First-principles data

[RPBE] interstitial O at the asymmetric 52.2° grain boundary (3 -4 0)/(2 -11 10) (Σ75) in bcc Mo, site ranked 58 of 142 from the most stable by a learned potential, 0.67 solute atoms per nm² (remark: not checked against measurements; it moved off that site as it relaxed): E_seg relative to the most stable site in bulk Mo (negative if bound) = -2.12 eV